DFT results

PBEsol, with HSE06's band energies predicts that aluminum orthovanadate (AlVO₄) [Cmcm, No. 63] (carriers: holes) has a hole mobility along the highest-mobility axis (full matrix elements) of 36 cm² V⁻¹ s⁻¹, a hole weighted mobility μ_w (mobility × DOS mass^(3/2)) of 71 cm² V⁻¹ s⁻¹, a momentum relaxation time τ_m for holes of 27 fs, a p-type Seebeck coefficient magnitude predicted by that model for 10¹⁸ carriers/cm³ of 530 μV/K, an acoustic-phonon contribution to the hole resistivity, to the nearest 5% of 5 % and a hole density-of-states effective mass (HSE06 bands) of 2.02 m0.

PBEsol, with HSE06's band energies gives cubic K₂Sn₂O₃ (carriers: holes) a hole mobility along the highest-mobility axis (full matrix elements) of 210 cm² V⁻¹ s⁻¹, a hole weighted mobility μ_w (mobility × DOS mass^(3/2)) of 27 cm² V⁻¹ s⁻¹, a momentum relaxation time τ_m for holes of 32 fs, a p-type Seebeck coefficient magnitude predicted by that model for 10¹⁸ carriers/cm³ of 280 μV/K, an acoustic-phonon contribution to the hole resistivity, to the nearest 5% of 0.00 % and a hole density-of-states effective mass (HSE06 bands) of 0.25 m0.

PBEsol, with HSE06's band energies gives tungsten(IV) selenide (WSe₂) [R3m, No. 160] (carriers: holes) a hole mobility along the highest-mobility axis (full matrix elements) of 500 cm² V⁻¹ s⁻¹, an in-plane hole mobility (basal plane) of 500 cm² V⁻¹ s⁻¹, a μ_h along c (tetragonal, trigonal or hexagonal) of 230 cm² V⁻¹ s⁻¹, a hole weighted mobility μ_w (mobility × DOS mass^(3/2)) of 230 cm² V⁻¹ s⁻¹, a momentum relaxation time τ_m for holes of 160 fs and a p-type Seebeck coefficient magnitude predicted by that model for 10¹⁸ carriers/cm³ of 410 μV/K.

PBEsol, with HSE06's band energies gives molybdenum(IV) sulfide (MoS₂) [P6₃/mmc, No. 194] (carriers: holes) a hole mobility along the highest-mobility axis (full matrix elements) of 830 cm² V⁻¹ s⁻¹, an in-plane hole mobility (basal plane) of 830 cm² V⁻¹ s⁻¹, a μ_h along c (tetragonal, trigonal or hexagonal) of 350 cm² V⁻¹ s⁻¹, a hole weighted mobility μ_w (mobility × DOS mass^(3/2)) of 330 cm² V⁻¹ s⁻¹, a momentum relaxation time τ_m for holes of 240 fs and a p-type Seebeck coefficient magnitude predicted by that model for 10¹⁸ carriers/cm³ of 380 μV/K.

PBEsol, with HSE06's band energies predicts that CdBe3Se4 [I-42m] (carriers: holes) has a hole mobility along the highest-mobility axis (full matrix elements) of 190 cm² V⁻¹ s⁻¹, a μ_h ⊥ c (tetragonal, trigonal or hexagonal) of 190 cm² V⁻¹ s⁻¹, a μ_h along c (tetragonal, trigonal or hexagonal) of 130 cm² V⁻¹ s⁻¹, a hole weighted mobility μ_w (mobility × DOS mass^(3/2)) of 52 cm² V⁻¹ s⁻¹, a momentum relaxation time τ_m for holes of 53 fs and a p-type Seebeck coefficient magnitude predicted by that model for 10¹⁸ carriers/cm³ of 360 μV/K.

PBEsol, with HSE06's band energies predicts that HgCd₂BeTe₄ [P4̄m2, No. 115] (carriers: holes) has a hole mobility along the highest-mobility axis (full matrix elements) of 370 cm² V⁻¹ s⁻¹, a μ_h ⊥ c (tetragonal, trigonal or hexagonal) of 370 cm² V⁻¹ s⁻¹, a μ_h along c (tetragonal, trigonal or hexagonal) of 210 cm² V⁻¹ s⁻¹, a hole weighted mobility μ_w (mobility × DOS mass^(3/2)) of 42 cm² V⁻¹ s⁻¹, a momentum relaxation time τ_m for holes of 55 fs and a p-type Seebeck coefficient magnitude predicted by that model for 10¹⁸ carriers/cm³ of 310 μV/K.

PBEsol, with HSE06's band energies predicts that LiTaIrIn [F4̄3m, No. 216] (carriers: holes) has a hole mobility along the highest-mobility axis (full matrix elements) of 86 cm² V⁻¹ s⁻¹, a hole weighted mobility μ_w (mobility × DOS mass^(3/2)) of 250 cm² V⁻¹ s⁻¹, a momentum relaxation time τ_m for holes of 36 fs, a p-type Seebeck coefficient magnitude predicted by that model for 10¹⁸ carriers/cm³ of 570 μV/K, an acoustic-phonon contribution to the hole resistivity, to the nearest 5% of 10 % and a hole density-of-states effective mass (HSE06 bands) of 2.06 m0.

PBEsol, with HSE06's band energies predicts that In₂GaAlTe₄ [P3m1, No. 156] (carriers: holes) has a hole mobility along the highest-mobility axis (full matrix elements) of 290 cm² V⁻¹ s⁻¹, a μ_h ⊥ c (tetragonal, trigonal or hexagonal) of 97 cm² V⁻¹ s⁻¹, a μ_h along c (tetragonal, trigonal or hexagonal) of 290 cm² V⁻¹ s⁻¹, a hole weighted mobility μ_w (mobility × DOS mass^(3/2)) of 52 cm² V⁻¹ s⁻¹, a momentum relaxation time τ_m for holes of 32 fs and a p-type Seebeck coefficient magnitude predicted by that model for 10¹⁸ carriers/cm³ of 360 μV/K.

PBEsol, with HSE06's band energies predicts that VBO₄ [I4₁/amd, No. 141] (carriers: holes) has a hole mobility along the highest-mobility axis (full matrix elements) of 63 cm² V⁻¹ s⁻¹, a μ_h ⊥ c (tetragonal, trigonal or hexagonal) of 63 cm² V⁻¹ s⁻¹, a μ_h along c (tetragonal, trigonal or hexagonal) of 22 cm² V⁻¹ s⁻¹, a hole weighted mobility μ_w (mobility × DOS mass^(3/2)) of 280 cm² V⁻¹ s⁻¹, a momentum relaxation time τ_m for holes of 54 fs and a p-type Seebeck coefficient magnitude predicted by that model for 10¹⁸ carriers/cm³ of 570 μV/K.

PBEsol, with HSE06's band energies predicts that CuBTe2 [I-42d] (carriers: holes) has a hole mobility along the highest-mobility axis (full matrix elements) of 4200 cm² V⁻¹ s⁻¹, a μ_h ⊥ c (tetragonal, trigonal or hexagonal) of 2900 cm² V⁻¹ s⁻¹, a μ_h along c (tetragonal, trigonal or hexagonal) of 4200 cm² V⁻¹ s⁻¹, a weighted mobility of holes of 650 cm² V⁻¹ s⁻¹, a momentum relaxation time τ_m for holes of 620 fs and a p-type Seebeck coefficient magnitude predicted by that model for 10¹⁸ carriers/cm³ of 290 μV/K.

PBEsol, with HSE06's band energies predicts that PtGeS [P213] (carriers: both) has a hole mobility along the highest-mobility axis (full matrix elements) of 430 cm² V⁻¹ s⁻¹, a hole weighted mobility μ_w (mobility × DOS mass^(3/2)) of 590 cm² V⁻¹ s⁻¹, a momentum relaxation time τ_m for holes of 84 fs, a p-type Seebeck coefficient magnitude predicted by that model for 10¹⁸ carriers/cm³ of 470 μV/K, an acoustic-phonon contribution to the hole resistivity, to the nearest 5% of 5 % and a hole density-of-states effective mass (HSE06 bands) of 1.25 m0.

PBEsol, with HSE06's band energies predicts that SiC [Pnnm] (carriers: holes) has a hole mobility along the highest-mobility axis (full matrix elements) of 200 cm² V⁻¹ s⁻¹, a hole weighted mobility μ_w (mobility × DOS mass^(3/2)) of 380 cm² V⁻¹ s⁻¹, a momentum relaxation time τ_m for holes of 93 fs, a p-type Seebeck coefficient magnitude predicted by that model for 10¹⁸ carriers/cm³ of 530 μV/K, an acoustic-phonon contribution to the hole resistivity, to the nearest 5% of 30 % and a hole density-of-states effective mass (HSE06 bands) of 1.94 m0.

PBEsol, with HSE06's band energies gives Al₂SiO₅ [Cmcm, No. 63] (carriers: holes) a hole mobility along the highest-mobility axis (full matrix elements) of 26 cm² V⁻¹ s⁻¹, a hole weighted mobility μ_w (mobility × DOS mass^(3/2)) of 69 cm² V⁻¹ s⁻¹, a momentum relaxation time τ_m for holes of 15 fs, a p-type Seebeck coefficient magnitude predicted by that model for 10¹⁸ carriers/cm³ of 570 μV/K, an acoustic-phonon contribution to the hole resistivity, to the nearest 5% of 5 % and a hole density-of-states effective mass (HSE06 bands) of 2.97 m0.

PBEsol, with HSE06's band energies predicts that Ge3Ir2S3 [R-3] (carriers: holes) has a hole mobility along the highest-mobility axis (full matrix elements) of 1700 cm² V⁻¹ s⁻¹, a μ_h ⊥ c (tetragonal, trigonal or hexagonal) of 1700 cm² V⁻¹ s⁻¹, a μ_h along c (tetragonal, trigonal or hexagonal) of 1100 cm² V⁻¹ s⁻¹, a hole weighted mobility μ_w (mobility × DOS mass^(3/2)) of 98 cm² V⁻¹ s⁻¹, a momentum relaxation time τ_m for holes of 150 fs and a p-type Seebeck coefficient magnitude predicted by that model for 10¹⁸ carriers/cm³ of 240 μV/K.

PBEsol, with HSE06's band energies predicts that Cd₂AsI [I4̄2d, No. 122] (carriers: holes) has a hole mobility along the highest-mobility axis (full matrix elements) of 45 cm² V⁻¹ s⁻¹, a μ_h ⊥ c (tetragonal, trigonal or hexagonal) of 45 cm² V⁻¹ s⁻¹, a hole weighted mobility μ_w (mobility × DOS mass^(3/2)) of 16 cm² V⁻¹ s⁻¹, a momentum relaxation time τ_m for holes of 15 fs, a p-type Seebeck coefficient magnitude predicted by that model for 10¹⁸ carriers/cm³ of 410 μV/K and a hole density-of-states effective mass (HSE06 bands) of 0.55 m0.

PBEsol, with HSE06's band energies gives tungsten telluride (WTe₂) [P6₃/mmc, No. 194] (carriers: holes) a hole mobility along the highest-mobility axis (full matrix elements) of 330 cm² V⁻¹ s⁻¹, an in-plane hole mobility (basal plane) of 330 cm² V⁻¹ s⁻¹, a μ_h along c (tetragonal, trigonal or hexagonal) of 180 cm² V⁻¹ s⁻¹, a hole weighted mobility μ_w (mobility × DOS mass^(3/2)) of 320 cm² V⁻¹ s⁻¹, a momentum relaxation time τ_m for holes of 110 fs and a p-type Seebeck coefficient magnitude predicted by that model for 10¹⁸ carriers/cm³ of 470 μV/K.